formula  space group  method  magnetization M [μB/atom]
HfVSi₂O₇  No. 5  BEEF-vdW  0.27
Co₄Al₂InGe  No. 47  r2SCAN  0.28